Simulation summary

Compound; Symmetry; Theory; Phonon free energy at 50 K [meV atom⁻¹]; Phonon free energy at 100 K [meV atom⁻¹]; Phonon free energy at 200 K [meV atom⁻¹]; Phonon free energy at 298 K [meV atom⁻¹]; Phonon free energy at 600 K [meV atom⁻¹]; Phonon free energy at 1000 K [meV atom⁻¹]
tetragonal NaGdO2; I4_1/amd, tetragonal; r²SCAN; 49; 47; 35; 14; -90; -286
rhombohedral KScO2; R-3m, rhombohedral; r²SCAN; 57; 55; 46; 29; -62; -239